1. gaseous Mo(O)H⁺, triplet, cation of: hydridooxomolybdenum: ωB97X-D3(BJ) Hirshfeld charge on the Mo atom 1.19 e, Hirshfeld charge on the O atom -0.14 e, Hirshfeld charge on the H atom -0.06 e, Hirshfeld spin population on the Mo atom 2.04, Hirshfeld spin population on the O atom -0.07, Hirshfeld spin population on the H atom 0.04
2. Ta(110) with one Ta atom 2.2 Å below the surface replaced by Mn: RPBE on rescaled rev-vdW-DF2 geometries (remark: the same calculation in rev-vdW-DF2 missed its lab check on pure metals; a lower magnetic state may have been missed) substitution energy (Mn taken from a free Mn atom, Ta returned to solid Ta) -3.16 eV
3. R3m phase of InGaZnO4 with zirconium impurities occupying 6.25% of the zinc lattice sites (7.7×10²⁰ per cm³), crystal with separate Ga and Zn layers, neutral dopants in a periodic supercell, undoped r2SCAN lattice parameters, without SOC: TASK on r²SCAN geometries (remark: not checked against measurements) Fermi level above the conduction band edge (undoped host with as many electrons in rigid bands) 1.326 eV, density of states at the Fermi level (undoped host with as many electrons in rigid bands) 2.2e+21 per eV per cm³
4. SiF2N(CH3)2/MoSi2(10-11) (hexagonal phase, Si termination): r²SCAN+rVV10//rev-vdW-DF2 (remark: the same calculation in rev-vdW-DF2 missed its lab check) formation energy (against CH4(g), NH3(g), SiH4(g), HF(g) and H2(g)) -2.60 eV
5. Rh surface vacancy on CsCl-structured RhAl(110) with mixed Al–Rh termination, ideal, unreconstructed surface: RPBE + transition-state theory with r²SCAN vibrations (remark: the same calculation in r2SCAN missed its lab check on pure metals' adatoms) log10 of the defect's own diffusion coefficient in cm²/s at 300 °C (across [001]) -23.1, log10 of the surface mass-transport diffusivity δD in cm³/s at 100 °C (across [001], stoichiometric crystal) -55.6, log10 of the surface mass-transport diffusivity δD in cm³/s at 300 °C (across [001], stoichiometric crystal) -39.5, log10 of the surface mass-transport diffusivity δD in cm³/s at 400 °C (across [001], stoichiometric crystal) -35.1
6. Al in Fm-3m, jump of one solute Ta atom into a neighboring Al vacancy, 2.83 Å jump with fractional vector 0, 0.5, 0.5: RPBE (remark: not checked against measurements) energy barrier 1.66 eV
7. sp²-bonded a-BN, reaction B-N + NH3 → B-NH2 + H-N of one molecule with one B-N bond, for one representative 1.5 Å B–N bond, attacked B coordinated by 3 N, leaving N by 3 B, at 114° and 115° to the breaking bond: r²SCAN on r²SCAN+rVV10 geometries (remark: the same calculation in r2SCAN+rVV10 missed its lab check on reaction energies; the glass is a bond-switching model; other bonds change too) reaction energy (from the free gas and the empty glass, negative if favourable) -0.41 eV
8. an extra Rh atom in hydrogenated amorphous silicon nitride (SiN:H) with 20% H, charge +2, Fermi level at mid-gap, mean over cells' lowest sites: DFT (r2SCAN) (remark: not checked against measurements; the glass is a bond-switching model; the glass settled further in some cells; the guest binds to a flaw of the glass in some cells) solution energy (against bulk Rh) 3.90 eV, solution energy (against a free Rh atom) -1.51 eV
9. SiO2 on the polar faces of 4H-SiC (model 3), O atom (bonded to 1 C at 1.46 Å and 1 Si at 1.65 Å with an angle of 110°; 0.6 Å into the amorphous SiO2 from the interface at the C face (000-1) of 4H-SiC) in a stack: hybrid DFT (HSE06) (remark: one small model of the interface) intrinsic-atomic-orbital (IAO) charge of O (ground state) -0.66 e
10. an extra Cl atom in amorphous WN, in one cell, at the most stable site, with nearby atoms W 2.43, W 2.58, N 2.79 Å away, without zero-point energy: PBEsol on rescaled r²SCAN geometries (remark: not checked against measurements; a most stable site has a host atom moved to another place, and a lower one may have been missed; a learned potential made the glass) solution energy at the most stable site (per atom, from Cl2 gas) -0.17 eV
11. splitting of chemisorbed Al(C2H5)Cl into adsorbed Al(C2H5) and a chlorine adatom on Al-terminated θ-CuAl2(001): rev-vdW-DF2 Al-Cl distance in the transition state (breaking bond) 3.17 Å, magnitude of the transition state's imaginary frequency (rigid slab) 54 cm-1, zero-point correction to the forward barrier -0.02 eV
12. a-InGaZnO4 (6.9 OH/nm²), reaction HfCl4 → HfCl3* + Cl*, A = 1.16 nm² per cell: HSE06-D3(BJ)//r²SCAN+rVV10 (remark: r2SCAN+rVV10 missed its lab check on barriers; a lower path may exist; an unconfirmed saddle; one patch of a glass that a learned potential made; other bonds change too; the slab has a lower form) transition-state energy (relative to the separated reactants) -1.86 eV
13. the gas-phase dissociation SiMe(NC4H8) → SiMe + NC4H8, ligand: pyrrolidino: ωB97M-V//ωB97X-D3(BJ) (remark: not checked against measurements) bond dissociation energy at 0 K 4.03 eV
14. Si(nPr)Cl3 adsorbed on Ru(0001), with a quarter layer of O in hcp hollows (2×2), not dissociated, surface concentration 0.99E14 cm-2: r²SCAN+rVV10 (remark: at best metastable, as a reacted form is lower in r2SCAN+rVV10) net Bader charge on the adsorbate 0.05 e, work function change on adsorption -0.70 eV
15. AlN in P63mc, ordered alloy with Sc on 1 of 6 Al sites, wurtzite structure, neutral Al5ScN6 cell of symmetry P31m, in shear on (10-10) along [-12-10], other stresses relaxed: DFT-PBEsol (remark: not checked against measurements; earlier instabilities weren't tested) ideal shear strength (first peak of the true stress) 12.3 GPa, engineering shear strain at the peak stress 21 %, change in the ideal shear strength from the pure host's -26.8 %
16. t-phase HfO2 (space group P42/nmc), polar-phase (011) in-plane lattice, ε∥ = +2%, this phase in its lowest-energy epitaxial orientation: HSE06 on r²SCAN+rVV10 geometries (remark: the same calculation in r2SCAN+rVV10 missed its lab check; the tetragonal cell is distorted, and is tetragonal only on average) energy relative to the polar Pca21 film 73.9 meV per formula unit
17. Mo(110) (clean surface), inhibitor layer of benzotriazole (bound by benzotriazole → C6H5N3*), A = 1.54 nm² per cell: rev-vdW-DF2//r²SCAN+rVV10 (remark: r2SCAN+rVV10 missed its lab check on layers' densities and losses; sensitive to the site) reaction energy per added molecule (from 0 to 0.7 per nm²) -5.77 eV, reaction energy per added molecule (from 0.7 to 1.3 per nm²) -5.57 eV, reaction energy per added molecule (from 1.3 to 2 per nm²) -5.38 eV, reaction energy per added molecule (from 2 to 2.6 per nm²) -2.39 eV
18. gaseous GeH3Cl, name: chlorogermane: binary-encounter-Bethe (BEB) theory on Hartree-Fock orbitals with an ωB97M-V threshold (remark: not checked against measurements) total electron-impact ionization cross section at 12 eV 0.171 Å², total electron-impact ionization cross section at 15 eV 1.13 Å², total electron-impact ionization cross section at 20 eV 3.20 Å², total electron-impact ionization cross section at 30 eV 5.84 Å², total electron-impact ionization cross section at 50 eV 7.65 Å², total electron-impact ionization cross section at 70 eV 7.81 Å²
19. H_i defect in an MIM stack, Ru(0001)/a-HfO2/Ru(0001), 1.1 angstrom from the electrode's outer atomic plane at interface no. 1, 10.5×10¹³ per square centimetre: LAK (remark: one site in one model) number of Bader electrons that the electrode gains from the defect -0.29, Bader charge of the H atom -0.31 e
20. slab model of the tetragonal ZrO2 (112) surface (P42/nmc, free-standing, 8 cation layers), reference cell for hkl: 3.6 × 3.6 × 5.2 Å, adsorbate loading per face: 4 H2O per 37 Å²: r²SCAN+rVV10 (remark: not checked against measurements; it may have no barrier to the lower form; only metastable) change from the bulk in the spacing between cation layers 1 and 2 (counted from the surface, mean of both faces) 0.8 %, change from the bulk in the spacing between cation layers 2 and 3 (counted from the surface, mean of both faces) 0.2 %, change from the bulk in the spacing between cation layers 3 and 4 (counted from the surface, mean of both faces) 1.1 %, change from the bulk in the spacing between cation layers 4 and 5 (counted from the surface, mean of both faces) -0.3 %
21. free-standing TiO2 in the rutile structure (P42/mnm, (110) slab, thickness = 4 cation layers), in-plane cell optimized, areas taken as A0 (as cut), no surface passivation: one-shot HSE06 on r²SCAN+rVV10 orbitals and geometries (remark: not checked against measurements; these methods wrongly put other TiO2 phases below rutile) energy relative to the bulk rutile (P42/mnm) phase 132.2 meV per cation
22. the gas-phase reaction Nb(OEt)5 + NH3 → Nb(NH2)(OEt)4 + EtOH: PBE0-D3(BJ) (remark: not checked against measurements; the saddle lies below the separated products; the barrier from the reactants' complex may be much higher) activation enthalpy at 298 K (one step, from separated reactants) 12.3 kJ/mol, activation entropy at 298 K and 1 bar (one step, from separated reactants) -165 J/(mol K)
23. a-In-Ga-O (cation ratio In:Ga = 3:1), In atom (neighbours O at 2.07, 2.07, 2.16, 2.29 and 2.29 Å; nearest metal Ga at 3.01 Å; 2.13 Å from the defect) at an O vacancy (charge +1; the missing O was bonded to 2 In and 1 Ga; nearest metals Ga at 1.8 Å, In at 2.1 Å, In at 2.7 Å, In at 2.9 Å and In at 3.7 Å): HSE06 on r²SCAN geometries (remark: a learned potential made the glass; this form is never the stable one in HSE06) net s spin on the atom (in its PAW sphere) 0.013 electrons, net p spin on the atom (in its PAW sphere) 0.018 electrons, net d spin on the atom (in its PAW sphere) 0.013 electrons
24. the reaction Mo(N(CH3)2)N* → Mo(N(CH3)2)* + N* on Mo/N-terminated β-Mo2N(001): r²SCAN+rVV10//rev-vdW-DF2 (remark: this method puts whole depositions too far uphill) reaction energy (each species adsorbed separately) 0.63 eV